Simulation summary

[DFT-r2SCAN] Zr3Hf5Sc (space group P63/mcm, No. 193): 3d orbital population per Sc atom (occupied states) = 1.7, E_F-referenced center of mass of the occupied Sc 3d partial DOS = -1.19 eV, 5d orbital population per Hf atom (occupied states) = 3.0, E_F-referenced center of mass of the occupied Hf 5d partial DOS = -1.50 eV, 4d orbital population per Zr atom (occupied states) = 3.3, E_F-referenced center of mass of the occupied Zr 4d partial DOS = -1.43 eV